{"formula": "tetragonal Fe4CoPtNi2", "sg": "P4mm, #99", "xc": "DFT-PBE", "magnetic moment per atom [Bohr magnetons per atom]": 1.83}